Q: What does LAK on r2SCAN geometries give for a Zn atom (bonded to 4 O at 1.91 to 2.06 Å) in amorphous InGaZnO4 (cooled at 270 K/ps) (defect-free, quenched sample 3) (remark: such values missed their lab check; a learned potential made the glass)?
A: The ⁶⁷Zn quadrupole coupling constant (C_Q) is -19.0 MHz.